Q: What does r²SCAN give for an O atom (bonded to 1 In, 2 Ga and 1 Zn at 1.92 to 2.23 Å) in amorphous InGaZnO4 (cooled at 270 K/ps) (defect-free, quenched sample 1) (remark: such values missed their lab check; a learned potential made the glass)?
A: The ¹⁷O C_Q is -2.46 MHz and the quadrupole asymmetry parameter η is 0.82.